Calculated properties

| crystal | symmetry | case | method | result |
|---|---|---|---|---|
| AgNi5Te8 | I-4m2 | - | r2SCAN+SOC | DOS within ~0.4 eV of E_F 0.611 states/eV per atom |
| FeCoSb4 | P2/m | Co_Fe (q = 0) center, 24-atom cell | r²SCAN | DOS within ~0.4 eV of E_F 0.301 states/eV per atom; spin polarisation near the Fermi level -21.78 %; total magnetic moment per cell 2.889 Bohr magnetons; largest single-site spin moment (m_max) 1.070 Bohr magnetons |